- CaFI (space group P4/nmm): r²SCAN density 4.136 g/cm³, mean distance to the nearest neighbour 2.675 Å, lattice constant a 4.014 Å, lattice constant c 9.269 Å, mean distance from the Ca site to its 4 nearest neighbours 2.371 Å
- Fr2ScInI6 (space group Fm-3m): r²SCAN hole mass (harmonic mean over directions) 0.526 m_e